DFT results

- amorphous InGaZnO4 quenched at 3 K/ps, In atom (neighbours O at 2.12, 2.13, 2.13, 2.16 and 2.23 Å; nearest metal Ga at 3.11 Å; 5.22 Å from the defect) at an O vacancy (charge +1; the missing O was bonded to 1 In, 1 Ga and 1 Zn; nearest metals In at 2.0 Å, Zn at 2.0 Å, Ga at 2.6 Å, Ga at 3.2 Å and In at 3.8 Å): LAK on r2SCAN geometries (remark: a learned potential made the glass; it may ionize in a larger cell; this form is never the stable one in HSE06) s-projected atomic spin population (PAW sphere) 0.003 electrons, p-orbital spin population in the atom's PAW sphere 0.001 electrons, d-projected spin population within the atomic PAW sphere 0.000 electrons